Within AM05, Cr2Fe (space group P-3m1) (remark: doubtful: it includes the strain energy of another functional's geometry) is found to have a relative total energy (Fmmm phase taken as zero) of 52.46 meV/atom.

Within r2SCAN, YTaN2O (space group C2/m) (remark: doubtful: it includes the strain energy of another functional's geometry) is found to have a relative total energy (Fmmm phase taken as zero) of -15.61 meV/atom.